According to LAK on r2SCAN geometries, InAlP2 (P-4m2) with Si on 12.5% of the Al sites (1.4×10²¹ cm⁻³) (ordered alloy, periodic array of neutral dopants, at the undoped r2SCAN lattice, no spin-orbit coupling) (remark: not checked against measurements) has a magnetic moment per dopant atom of 0.14 μ_B, a Si local moment of 0.02 μ_B and a contribution of Si's neighbours to the magnetic moment of 0.01 μ_B.
At the r2SCAN with semicore states level, an In atom (bonded to 7 O at 2.16 to 2.32 Å) in amorphous In-Ga oxide (In:Ga = 1:2) (defect-free, quenched sample 6) (remark: such values missed their lab check, which had only other elements; a learned potential made the glass) shows an indium-115 quadrupolar coupling C_Q of -67 MHz.